We ran transition-state theory on r²SCAN+rVV10 on MoO2Cl2 adsorbed on a full inhibitor layer of trichloro(propyl)silane (bound by Si(nPr)Cl3 + H* → SiC3H7Cl2* + HCl; 2.6 per nm²) on amorphous Si3N4 with 4.3 NH2 and 4.3 NH per nm² (1.16 nm² cell, gas at 10 Pa) (remark: not checked against measurements; one patch of a glass that a learned potential made; the slab has a lower form; with estimated vibrations) and found that its log10(θ) at adsorption-desorption equilibrium for the intact molecule, 400 °C, reactions ignored is -9.2.
When the 90° Shockley partial dislocation in cubic C1 Si1 (space group F-43m, No. 216) (Burgers vector 1/6⟨112⟩, line along ⟨110⟩, glide plane (111), core structure: glide set, with the single-period reconstruction, dipole array with cores 15 Å apart) is calculated with r2SCAN (remark: the same calculation in HSE06 missed its lab check), the E_HOMO − E_VBM(bulk) over both dislocation cores, with bulk Eg = 1.72 eV is 0.54 eV and the lowest unoccupied level relative to the bulk VBM (over both cores, bulk band gap 1.72 eV) is 1.77 eV.
When CH3N adsorbed on Si-terminated C54-TiSi2(111) is calculated with RPBE//rev-vdW-DF2 (remark: the same calculation in rev-vdW-DF2 missed its lab check), the formation energy referenced to gas-phase CH4, NH3 and H2 is 1.10 eV.
When the dissociation step *CHCHCHC → *CHCHC + *CH on the (10-11) facet of Ru is calculated with rev-vdW-DF2, the C–C separation in the transition state of the bond undergoing scission is 1.90 Å, the rigid-slab imaginary frequency at the first-order saddle point, given as a positive number is 439 cm^-1, the total net Bader charge of the adsorbed species in the TS geometry is -1.13 e and the ZPE correction to the forward barrier is -0.05 eV.
We ran r²SCAN ΔSCF on an In atom (with a share of the trapped electrons; neighbours O at 2.15, 2.19, 2.41, 2.41 and 2.47 Å; nearest metal In at 2.86 Å; 1.87 Å from the defect) at an O vacancy (charge 0; the missing O was bonded to 3 In and 1 Ga; nearest metals In at 1.5 Å, In at 1.9 Å, Ga at 2.4 Å, In at 2.8 Å and Zn at 3.2 Å) in amorphous In-Ga-Zn oxide (In:Ga:Zn = 2:1:1) (remark: not checked against measurements; a learned potential made the glass; includes a lasting rearrangement of the glass) and found that its XPS chemical shift ΔEb of the In 3d level relative to its mean in the defect-free film is 0.08 eV.
When the reaction of adsorbed Al(N(CH3)2)2 with adsorbed TiCl4 to form adsorbed Al(N(CH3)2)2Cl and TiCl3 on the Al-terminated (110) surface of γ-TiAl is calculated with harmonic transition-state theory on optB88-vdW//rev-vdW-DF2 (remark: the same calculation in rev-vdW-DF2 missed its lab check on barriers; the program warned about an electronic state; close to its periodic image, so may depend on the cell's size; a lower minimum lies just before the saddle), the log10 of the forward rate constant in s⁻¹ at 200 °C, per site at unit coverages is 8.6, the log10 of the forward rate constant in s⁻¹ at 300 °C, per site at unit coverages is 9.4 and the log10 of the forward rate constant in s⁻¹ at 400 °C, per site at unit coverages is 10.0.
We ran rev-vdW-DF2 on gaseous C12H28GeN2S3 (SMILES CN(C)CC(C)(C)[S][Ge]1([S-])[S]C(C)(C)C[N+]1(C)C) (from the crystal with space group P21/c, 4 formula units per primitive cell) and found that its dipole moment μ is 3.11 D, its ⟨Ge–S⟩ is 2.219 Å and its ⟨Ge–N⟩ is 2.306 Å.
We ran r2SCAN on an In atom (bonded to 5 O; 3.74 Å from the defect) at an O vacancy holding one H (charge +1; as H on metal; the missing O was bonded to 3 Ga; nearest metals Ga at 1.6 Å, Ga at 2.1 Å, Ga at 2.7 Å, Ga at 2.8 Å and In at 3.3 Å) in a-InGaZnO4 obtained at a quenching rate of 3 K ps⁻¹ (remark: such values missed their lab check, which had only other elements; a learned potential made the glass; includes a lasting rearrangement of the glass) and found that its ¹¹⁵In quadrupolar coupling constant C_Q is -242 MHz and its quadrupolar asymmetry is 0.32.
When Lu-doped wurtzite Al0.67Sc0.33N with Lu on 4.17% of cation sites (stress-free, single Al30Sc16Lu2N48 special quasirandom structure, collective polarization reversal through the hexagonal-BN-like intermediate) is calculated with HSE06 on r²SCAN+rVV10 geometries, the theoretical Eg (at the transition state) is 2.66 eV.
When gaseous Si(OMe)2(OEt)⁺ (singlet, cation of: ethoxodimethoxosilicon) is calculated with ωB97X-D3(BJ), the ZPVE is 4.329 eV.
When α-cristobalite SiO2(101) with 4.9 F per nm² and adsorbed SiH4 (adsorbed as the whole molecule, 0.61 per square nanometre) is calculated with HSE06-D3//r²SCAN+rVV10 (remark: not checked against measurements), the binding energy to the surface (negative if bound) is -0.24 eV.
When the reaction CHC* → CH* + C* on Ni/Si-terminated NiSi(010) (axes b < a < c) is calculated with harmonic transition-state theory on r²SCAN+rVV10//rev-vdW-DF2 (remark: the same calculation in rev-vdW-DF2 missed its lab check on barriers; the saddle has no imaginary mode on a rigid slab; the barrier may be too low, as DFT didn't follow the whole path), the log10 kf(200 °C) in s⁻¹ is 4.6, the log10 kf(300 °C) in s⁻¹ is 6.0, the log10 kf(400 °C) in s⁻¹ is 7.1 and the 300 °C reverse rate constant per site at unit coverages, log10(k/s⁻¹) is 2.7.